First-principles data

Compound	Symmetry	Case	Functional	Calculated largest E_g near the Fermi energy [eV]	Calculated E_LUMO − E_HOMO [eV]
Cd6SSe2Te3	Pmm2	neutral Te interstitial, 24-atom cell	r2SCAN+SOC	0.795	0.795